First-principles data

compound & space group & case & theory & remark & result & lab value \\
\hline
LiZnSO4F & C2/c & - & r2SCAN & - & mean atomic volume 11.0 Å³/atom & - \\
MgTaTi$_2$ & Cmmm & at the lattice parameters of MgSc$_2$Ta & PBEsol+DMFT & - & largest lasting magnetic moment of any d shell in the paramagnetic regime 0.254 μ_B; largest instantaneous d-shell magnetic moment 1.711 μ_B; mass enhancement m*/m 1.213 & - \\
IrKS$_2$ & P$\bar{3}$m1 & - & DD-r²SCANH & - & calculated E$_g$ 2.45 eV & - \\
Au$_5$In & P4/mmm & - & HSE06 & - & heat of formation -0.05 eV per atom & - \\
KF & Fm-3m & +1.6% biaxial strain in the (111) plane & r2SCAN & - & E$_{strain}$ 1.095 meV per atom; direction-averaged in-plane stress σ$_{ip}$ (positive for tension) 0.774 GPa & - \\
Cu$_3$Ir$_2$Pt & P$\bar{6}$m2 & +1.5% (0001) biaxial strain & r²SCAN-L & - & calculated E$_g$ 0.00 eV & - \\
Br$_4$C$_6$O$_6$Ru$_2$ & C2/m & - & r²SCAN+D3(BJ) & - & unit cell dimension a 10.58 Å; b-axis length 7.394 Å; unit cell dimension c 9.290 Å; ρ 3.299 g/cm^3; ⟨d$_{NN}$⟩ 1.539 Å; conventional-cell β 107.2 deg & - \\
Ba$_2$Ca$_4$GeSi$_3$Sr$_2$ & I4mm & - & PBEsol & without LO-TO splitting & maximum zone-center phonon frequency (no LO-TO splitting) 243 cm-1 & - \\
CoMnNiPt & Pmmm & +1.5% (001) biaxial strain & HSE06 & without LO-TO splitting & maximum zone-center phonon frequency (no LO-TO splitting) 247 cm-1 & - \\
AuMoTi$_2$ & Fm$\bar{3}$m & - & PBEsol & - & free-carrier plasma energy averaged over all directions 4.572 eV; mean ρ$_0$ × λ over crystal directions 8.743 10⁻¹⁶ Ω m²; VRH Poisson's ratio 0.344; polycrystalline longitudinal sound velocity 5.124 km s⁻¹; speed of sound (shear waves, polycrystal) 2.501 km s⁻¹; elastic-constant Debye temperature T$_D$ 334.6 K & - \\
CaIn$_2$O$_6$Ti & R3 & - & rev-vdW-DF2 & - & electron band mass 0.44 mₑ & - \\
RbAuClF2 & C2/m & - & PBEsol & - & elastic-constant Debye temperature T$_D$ 99.88 K & - \\
PdSiZr & F$\bar{4}$3m & - & PBEsol & - & Hill shear modulus 62.14 GPa; aggregate Young's modulus Y (VRH) 164.2 GPa; second-order elastic constant C$_{11}$ 213.8 GPa; second-order elastic constant C$_{12}$ 122.2 GPa; second-order elastic constant C$_{44}$ 76.23 GPa & - \\
Ag3Sn & P63/mmc & - & r2SCAN & - & near-Fermi-level density of states (DOS, window half-width ≈ 0.2 eV) 0.262 states/eV per atom & - \\
fluorite calcium fluoride & - & fluorite (C1) input geometry & HSE06+BSE & - & E$_b$^exc of the direct-exciton ground state 1.413 eV; E$_{opt}$ (first bright exciton) 8.185 eV; 589 nm refractive index with excitonic contributions included 1.579 & exciton binding energy 1 eV (single crystal, from exciton peak to conduction band bottom, spectra accuracy about 0.6 eV, X-ray emission/quantum yield spectra), refractive index 1.4338 (polycrystal, at 589 nm, 297 K, hot-pressed, 99.998% dense, spectrometer) \\
Au2POF5 & Imm2 & on the lattice of Ag2POF5 & r2SCAN & - & lowest zone-centre optic mode frequency (negative when imaginary) -94.65 cm-1 & - \\
Ga$_2$S$_5$Sb$_2$Se & C2 & - & HSE06 & - & heat of formation -0.41 eV per atom & - \\
Hf2MoPd & P4/mmm & - & r2SCAN & - & near-Fermi-level density of states (DOS, window half-width ≈ 0.2 eV) 0.643 states/eV per atom; Fermi-surface average of v$_F$ 4.396 10⁵ m/s; free-carrier plasma energy averaged over all directions 4.736 eV; free-carrier plasma energy in the ab plane 4.972 eV; Drude plasma frequency for light polarized along c 4.224 eV; mean ρ$_0$ × λ over crystal directions 11.99 10⁻¹⁶ Ω m² & - \\
Al$_2$InN$_4$Sc & C2/m & +2% (001) biaxial strain & PBEsol on HSE06 bands+SOC & - & electron mobility (directional average, 300 K) 139.4 cm² V⁻¹ s⁻¹; μ$_n$ (∥ strain plane, avg., 300 K) 177.0 cm² V⁻¹ s⁻¹; out-of-plane electron mobility at room temperature under in-plane strain 64.41 cm² V⁻¹ s⁻¹; hole mobility at room temperature averaged over x, y and z 58.54 cm² V⁻¹ s⁻¹; ⟨μ$_h$⟩ in the strained plane (300 K) 58.42 cm² V⁻¹ s⁻¹; mobility of holes along the normal to the strained plane at room temperature 58.77 cm² V⁻¹ s⁻¹ & - \\
TiSn2O6 & P-31m & - & PBEsol & - & static dielectric constant 35.5 & - \\
In$_3$Te & R$\bar{3}$m & - & HSE06 & doubtful: it includes the strain energy of another functional's geometry & heat of formation -0.13 eV per atom & - \\
CaMg$_3$Te$_4$ & Pm$\bar{3}$m & - & r2SCAN & - & hole eff. mass (directional harmonic avg.) 0.312 mₑ; max. Γ phonon freq. (computed cell) 223.0 cm-1; formation energy referenced to the Fm$\bar{3}$m phases of CaTe and MgTe 45.44 meV per atom & - \\
Ru$_3$W & P4/mmm & - & r²SCAN+SOC & - & heat of formation 0.12 eV per atom & - \\
CdSc$_4$Sn$_4$Zn$_3$ & Imm2 & - & PET-OMAD-S (machine-learned potential) & without LO-TO splitting & maximum zone-center phonon frequency (no LO-TO splitting) 235 cm-1 & - \\